DFT results

BaSrAuSb (F-43m) / r2SCAN+rVV10 / average vibrational frequency of the barium atoms 83 cm⁻¹ / average vibrational frequency of the strontium atoms 90 cm⁻¹ / average vibrational frequency of the gold atoms 36 cm⁻¹ / average vibrational frequency of the antimony atoms 93 cm⁻¹
ordered Ba₀.₅Sr₀.₅AgAs (P3̄m1) / r2SCAN+rVV10 / average vibrational frequency of the barium atoms 86 cm⁻¹ / average vibrational frequency of the strontium atoms 108 cm⁻¹ / average vibrational frequency of the silver atoms 96 cm⁻¹ / average vibrational frequency of the arsenic atoms 135 cm⁻¹
Ba₂CaO₆Te (Fm3̄m) / r2SCAN / average vibrational frequency of the barium atoms 96 cm⁻¹ / average vibrational frequency of the calcium atoms 263 cm⁻¹ / average vibrational frequency of the tellurium atoms 264 cm⁻¹ / average vibrational frequency of the oxygen atoms 397 cm⁻¹
Ba4Ir6O19 (I23) / r2SCAN / average vibrational frequency of the barium atoms 97 cm⁻¹ / average vibrational frequency of the iridium atoms 198 cm⁻¹ / average vibrational frequency of the oxygen atoms 444 cm⁻¹
V-phase Nb₄Ni₄Si₇ / r2SCAN / average vibrational frequency of the niobium atoms 188 cm⁻¹ / average vibrational frequency of the nickel atoms 214 cm⁻¹ / average vibrational frequency of the silicon atoms 319 cm⁻¹
YGaO3 (C2/c) / r2SCAN / average vibrational frequency of the yttrium atoms 185 cm⁻¹ / average vibrational frequency of the gallium atoms 250 cm⁻¹ / average vibrational frequency of the oxygen atoms 438 cm⁻¹
LiBrO₄·3H₂O (P6₃mc) / r2SCAN+rVV10 / average vibrational frequency of the lithium atoms 360 cm⁻¹ / average vibrational frequency of the hydrogen atoms 1682 cm⁻¹ / average vibrational frequency of the bromine atoms 328 cm⁻¹ / average vibrational frequency of the oxygen atoms 404 cm⁻¹
CsHfNaO₃ (Cmcm) / r2SCAN / average vibrational frequency of the cesium atoms 72 cm⁻¹ / average vibrational frequency of the sodium atoms 189 cm⁻¹ / average vibrational frequency of the hafnium atoms 167 cm⁻¹ / average vibrational frequency of the oxygen atoms 397 cm⁻¹